When Cs3Tl2I2Br5 (I4/mmm) is calculated with r2SCAN+rVV10, the reflectance at a wavelength of 450 nm is 9 %, the reflectance at a wavelength of 550 nm is 13 %, the reflectance at a wavelength of 633 nm is 13 % and the reflectance at a wavelength of 650 nm is 12 %. When Hf7As2P2 (Imm2) is calculated with r2SCAN, the average imaginary part of the interband relative permittivity (800–2500 nm) is 34. We ran r2SCAN on K3PaSn2O6 (P-3m1) and found that its minimum tin–oxygen bond distance d_min is 2.05 angstrom, its minimum protactinium–oxygen bond distance d_min is 2.18 angstrom and its minimum potassium–oxygen bond distance d_min is 2.90 angstrom. When Tl2FeHfO6 (R3) is calculated with r2SCAN+U, the mean Bader charge on thallium atoms is 1.37 e, the mean Bader charge on iron atoms is 1.94 e, the mean Bader charge on hafnium atoms is 2.70 e and the mean Bader charge on oxygen atoms is -1.23 e. When Na2MgHf2S6 (C2/m) is calculated with r2SCAN, the elastic modulus c46 is 4.3 GPa. When C11H9ClCuN9 (P21/m) is calculated with r2SCAN+rVV10, the Pugh ratio (K/G) is 2.45, the vl is 3.76 km/s, the transverse speed of sound is 1.93 km/s, the Debye velocity is 2.16 km/s, the ΘD is 298 K and the lower limit of lattice thermal conductivity is 0.91 W/mK. We ran r2SCAN on Mg4CrRh5 (P4/mmm) and found that its ρλ figure of merit along the worst transport axis is 21.7 ×10⁻¹⁶ Ω m². When YAg3Ti4O12 (Im-3) is calculated with HSE06, the max. abs. magnetic moment per Ag atom (within atomic spheres) is 0.34 Bohr magnetons. When LiCu2P2 (I4/mmm) is calculated with r2SCAN, the Li-site Vzz is -0.01 ×10²¹ V/m², the Cu-site Vzz is -0.81 ×10²¹ V/m², the Cu quadrupolar asymmetry parameter ηQ is 0.00, the Cu quadrupolar coupling constant CQ (absolute value) is 4.32 MHz, the highest pure quadrupole resonance frequency of copper is 2.16 MHz and the P-site Vzz is 5.05 ×10²¹ V/m². When Cs2LiYBr6 (Fm-3m) is calculated with r2SCAN+rVV10, the me* is 1.50 mₑ. We ran r2SCAN on Rh2CuB (Cmcm) and found that its average volume per atom is 12 Å^3/atom. When Na3CaB5O10 (P-1) is calculated with r2SCAN, the minimum boron–oxygen bond distance d_min is 1.31 angstrom, the minimum sodium–oxygen bond distance d_min is 2.22 angstrom and the minimum calcium–oxygen bond distance d_min is 2.25 angstrom. When ScMg3 (P4/mmm) is calculated with r2SCAN, the smallest magnesium–magnesium separation d_min is 3.10 angstrom and the minimum scandium–magnesium bond distance d_min is 3.10 angstrom. We ran r2SCAN+rVV10 shifted to the HSE06 gap on LaMnInS3 (P21/m) and found that its n(589 nm) at 11° from the a axis is 2.91, its refractive index along the b axis at 589 nm is 2.92 and its refractive index at 21° from [001] at a wavelength of 589 nm is 3.03. We ran r2SCAN on Ac3Al2RhO9 (P-3m1) and found that its ΔE(VB1–VB2) is 0.00 eV. When MnPt2Au (I4/mmm) is calculated with r2SCAN, the average volume per atom is 16 Å^3/atom. We ran r2SCAN on BaSrAuGeSi2 (Fmmm) and found that its average Bader volume of Ba is 26.8 Å3, its average Bader volume of Sr is 20.1 Å3, its average Bader volume of Au is 30.1 Å3, its average Bader volume of Ge is 27.2 Å3 and its average Bader volume of Si is 24.2 Å3. When Fr2Rb3IO6 (C2/m) is calculated with r2SCAN, the ΔE(VB1–VB2) is 0.00 eV. When Y2OI3 (C2/m) is calculated with r2SCAN+rVV10, the average volume per atom is 32 Å^3/atom. When SrTa2Ir2 (I4/mmm) is calculated with r2SCAN, the average volume per atom is 21 Å^3/atom. We ran r2SCAN+U on Cu2InCrO4 (P-3m1) and found that its hole effective density of states (Nv) at 300 K is 6.5e+20 cm⁻³, its VB1–VB2 splitting in the spin channel of the VBM is 0.00 eV and its absolute VBM↑–VBM↓ separation is 0.08 eV. We ran r2SCAN on Pd2PtZn5 (I4/mmm) and found that its D(EF) is 0.27 per eV per atom. When LaZnAlGe2 (P3m1) is calculated with r2SCAN, the 3p-projected electron count per Al site in the occupied bands is 1.9, the occupied Al 3p band centre relative to EF is -4.41 eV, the 4s-projected electron count per Ge site in the occupied bands is 1.3, the occupied Ge 4s band centre relative to EF is -8.78 eV, the 4p-projected electron count per Ge site in the occupied bands is 3.3 and the occupied Ge 4p band centre relative to EF is -2.67 eV. When SrPd5Bi2 (Immm) is calculated with r2SCAN, the interband contribution to ε2 at 3 eV is 8.4 and the interband contribution to ε2 at 5 eV is 6.5. We ran r2SCAN on Cu2AgAu2Ga2 (C2/m) and found that its elastic modulus c46 is 6.6 GPa. When Pd8ZnSb2 (Immm) is calculated with r2SCAN, the minimum palladium–zinc bond distance d_min is 2.64 angstrom and the minimum palladium–antimony bond distance d_min is 2.65 angstrom. We ran HSE06 on BSeF (R3m) and found that its calculated bandgap is 4.0 eV. We ran r2SCAN on Y2MgIr4Ge3 (P-4m2) and found that its G is 46.9 GPa, its modulus of elasticity in tension is 128 GPa, its Poisson's ratio (μ) is 0.36, its density ρ is 11 g/cm3, its bulk modulus is 158 GPa and its universal elastic anisotropy index is 0.28. When TiNb4Mn5 (P4/mmm) is calculated with r2SCAN, the Ti-site Vzz is -0.48 ×10²¹ V/m², the Ti quadrupolar asymmetry parameter ηQ is 0.00, the Ti quadrupolar coupling constant CQ (absolute value) is 2.85 MHz and the highest pure quadrupole resonance frequency of titanium is 0.611 MHz. When Y5AgTe4 (I4/m) is calculated with r2SCAN+rVV10, the 5p-projected electron count per Te site in the occupied bands is 4.5 and the occupied Te 5p band centre relative to EF is -4.27 eV. We ran r2SCAN+rVV10 on RbCdBr2F (P21/m) and found that its mean Bader charge on rubidium atoms is 0.88 e, its mean Bader charge on cadmium atoms is 1.17 e, its mean Bader charge on bromine atoms is -0.62 e and its mean Bader charge on fluorine atoms is -0.82 e. We ran r2SCAN on Y2Au3Al5 (Ibam) and found that its bare Drude plasma energy is 3.87 eV, its smallest principal value of unscreened ħω_p is 3.71 eV, its energy of the lowest plasmon mode is 14.13 eV, its solar absorptivity of the opaque material is 42 %, its visible transmittance T_vis at a film thickness of 10 nm is 29 % and its hyperbolic window width is 0.00 eV.